foordite (tin niobate), (001) facet, 5.6 Å film; HSE06 (remark: doubtful: the cells may differ in a second way, such as a distortion that only some of them made, so their differences needn't come from the stated change); γ$_{surf}$: 0.32 J/m^2
HfPtCuIn in F$\bar{4}$3m, (110) facet, 4.6 Å film; r2SCAN; γ$_{surf}$: 1.46 J/m^2
TiAu2Cu in P4/mmm, (110) surface, 6.3 Å film; BEEF-vdW (remark: doubtful: it includes the strain energy of another functional's geometry); γ$_{surf}$: 1.20 J/m^2
HgZn$_2$Se$_2$Te in P3m1, (11$\bar{2}$0) facet, 8.4 Å film; PBEsol; γ$_{surf}$: 0.25 J/m^2
Ni$_2$CuAl$_4$ in Amm2, (010) facet, 5.5 Å film; PBEsol (remark: doubtful: the cells may differ in a second way, such as a distortion that only some of them made, so their differences needn't come from the stated change); γ$_{surf}$: 1.85 J/m^2
ZrNi$_2$Si in P6$_3$/mmc, (10$\bar{1}$0) facet, 10.2 Å film; r2SCAN; γ$_{surf}$: 2.74 J/m^2
TiTaMo$_2$ in Cmcm, (001) facet, 4.5 Å film; HSE12 (remark: doubtful: it includes the strain energy of another functional's geometry); γ$_{surf}$: 2.77 J/m^2
InGaS$_2$Se in Cm, (010) facet, 7.6 Å film; HSE06; γ$_{surf}$: 0.24 J/m^2
HfZrCoNi in Amm2, (110) facet, 6.3 Å film; PET-OMat-S (machine-learned potential); γ$_{surf}$: 1.65 J/m^2
Ta$_3$Al in Cmcm, (001) facet, 9.3 Å film; EAM (force field); γ$_{surf}$: 1.63 J/m^2
BaAu$_5$ in P6/mmm, (10$\bar{1}$0) facet, 4.0 Å film; HSE06 (remark: doubtful: it includes the strain energy of another functional's geometry); γ$_{surf}$: 0.89 J/m^2
SrHfP$_2$ in R3m, (11$\bar{2}$0) facet, 11.5 Å film; LDA (remark: doubtful: it includes the strain energy of another functional's geometry); γ$_{surf}$: 1.15 J/m^2
AgSn$_2$Se$_3$ in Immm, (010) facet, 8.6 Å film; PBEsol; γ$_{surf}$: 0.34 J/m^2
YSc$_2$Cu in Cmcm, (110) facet, 12.7 Å film; r²SCAN+rVV10; γ$_{surf}$: 1.58 J/m^2
Y$_2$SiSe in I4$_1$/amd, (001) facet, 8.6 Å film; HSE06 (remark: doubtful: it includes the strain energy of another functional's geometry); γ$_{surf}$: 0.73 J/m^2
B$_4$PAs$_2$Sb in R3m, (11$\bar{2}$0) facet, 5.1 Å film; r²SCAN+rVV10; γ$_{surf}$: 1.61 J/m^2